Calculated properties

zinc-blende ZnSe, complex of a Li dopant on a Zn site and H in an interstitial position, charge 0, C3v symmetry by HSE06 at r²SCAN's lattice (remark: the cell may be too small) -> H–Se bond length at the defect (64-site supercell, single k-point) 1.466 angstrom, Li–H bond length at the defect (64-site supercell, single k-point) 2.215 angstrom